Simulation summary

Calculations on the band of the rock of CH2 bonded to two C (the lower in wavenumber of 2 such; one mode per cell) at the reacting site after the step Ru(chd)(CO)3 → Ru(chd)(CO)2* + CO (chd = 1,3-cyclohexadiene) on α-cristobalite SiO2(101) surface with 4.9 single silanol groups per nm² (1.6 nm² cell) with rev-vdW-DF2 (remark: such values missed their lab check in r2SCAN+rVV10; the product may have lower forms) yield a harmonic frequency of 789 cm⁻¹.